Simulation summary

According to DFT-PBE, the orthorhombic AsGa<sub>3</sub>P<sub>2</sub>(110) surface in Cmc2<sub>1</sub>, no. 36 (t<sub>film</sub> = 3.8 Å) has an ionization energy of 5.69 eV. At the DFT-PBEsol level, the rhombohedral Al<sub>3</sub>GaO<sub>6</sub>(11-20) surface in R-3, no. 148 (t<sub>film</sub> = 7.3 Å) shows an ionization energy of 7.32 eV. According to HSE06@PBE, the monoclinic GeMgO<sub>3</sub>(001) surface in C2/m, no. 12 (t<sub>film</sub> = 18.7 Å) has an ionization energy of 7.79 eV. At the revPBE level, the (11-20) surface of Ag2ClBr in R-3m (8.1 Å film) shows an ionization energy of 5.66 eV. At the DFT-PBEsol level, the (100) surface of Sr2HfTiO6 in I4/m (5.6 Å film) shows an ionization energy of 5.39 eV. According to DFT (LDA), the (001) surface of monoclinic HfO2 in P21/c (10.3 Å film) has an ionization energy of 7.42 eV. At the DFT-PBEsol level, the monoclinic Al<sub>3</sub>NPSb(010) surface in Cm, no. 8 (t<sub>film</sub> = 7.3 Å) shows an ionization energy of 5.02 eV. At the HSE06@PBE level, a sheet of rhombohedral B<sub>2</sub>CSe in R3m, no. 160 (3-layer slab) (remark: doubtful) shows an ionization energy of 4.24 eV. Measurements on CdSe (wurtzite, P63mc) find an ionisation energy of 6.5 eV. According to DFT-PBE, the wurtzite CdSe(10-10) surface in P6<sub>3</sub>mc, no. 186 (t<sub>film</sub> = 7.6 Å) has an ionization energy of 5.72 eV. Experiment gives MoO3 (Pnma) an ionisation energy of 9.5 eV. According to DFT-PBEsol, a sheet of MoO3-II in P21/m (1 layer) has an ionization energy of 8.23 eV. According to r²SCAN+D3(BJ)-ATM, the (110) surface of Sc4InN5 in I4/mmm (9.1 Å film) has an ionization energy of 3.94 eV. According to AM05, the (110) surface of rock-salt NaBr in Fm-3m (4.2 Å film) has an ionization energy of 6.01 eV.